Task: estimate the PBEsol on HSE06 geometries result for Au on Si's site next to interstitial H in diamond cubic Si [Fd-3m] (charge -1, spin 1/2, about C1 symmetry, nucleus: Si with 4 Si at 2.36 to 2.37 Å, 3.81 Å from the atom with the most spin).
Answer: net spin on the atom (in its Voronoi cell) 0.033 electrons